{"formula": "SiO2", "sg": "No. 152", "case": "low-quartz structure, tension ∥ [2-1-10], all other σ_ij = 0", "xc": "r²SCAN", "remark": "past the first instability in r2SCAN", "separation of the silicon–oxygen neighbours most extended by the load at 35% applied tensile strain [Å]": 1.824, "separation of the silicon–oxygen neighbours most extended by the load at 36.2% applied tensile strain [Å]": 1.854}